DFT results

Experimentally, ScBO3 (R-3c) has a linear thermal expansion coefficient of 9.72 10⁻⁶/K (calcite type, along c, 298 K) and a linear thermal expansion coefficient of 1.24 10⁻⁶/K (calcite type, in the basal plane, 298 K). calcite-type ScBO3 [R-3c] was studied in r2SCAN, quasi-harmonic to first order, where its r²SCAN orientation-averaged coefficient of linear thermal expansion at 300 K equals 5.1 ×10⁻⁶ K⁻¹, its linear thermal expansivity α averaged from 300 K to 1000 K using the r2SCAN meta-GGA equals 6.5 ×10⁻⁶ K⁻¹, its r2SCAN Grüneisen parameter γ at 300 K equals 0.98, its thermal pressure coefficient αK_T at 300 K calculated with r²SCAN equals 2.53 MPa/K, its r2SCAN a-axis CTE at 300 K equals 1.6 ×10⁻⁶ K⁻¹ and its r2SCAN b-axis CTE at 300 K equals 1.6 ×10⁻⁶ K⁻¹.